Simulation summary

According to AM05, CoAlO$_3$ in R$\bar{3}$, No. 148 (under an applied pressure of 9 GPa) has a volume of 8.3 Å³/atom.

At the GW (G0W0@PBE) level, CsInClBr in P4mm, No. 99 shows a theoretical smallest direct gap of 4.336 eV.